[r²SCAN+rVV10] IrRhCoAl3 (space group P4mm), (110) slab, 8.3 Å film: density of states within about 0.2 eV of the Fermi level = 0.361 states/eV per atom, spin polarisation near the Fermi level = -21.57 %, largest spin moment on one atom = 1.181 μB
[HSE12] Zr3Ti2Ag (space group P4/mmm), (110) slab, 10.8 Å film: density of states within about 0.2 eV of the Fermi level = 0.785 states/eV per atom